Calculated properties

Q: What does r2SCAN+U give for GdY$_{3}$V$_{4}$O$_{16}$ (C222, #21)?
A: The theoretical specific capacity for lithium insertion is 118 mAh/g.